SevenNet-0+D3(BJ) (machine-learned potential) run on InLiO6Sn2 [#146] finished: arithmetic mean of the Voigt and Reuss shear moduli = 65.30 GPa, isotropic Young's modulus in the Voigt–Reuss–Hill (VRH) scheme = 169.4 GPa, C11 = 239.4 GPa, C12 = 108.8 GPa, C13 = 92.27 GPa, C33 = 195.1 GPa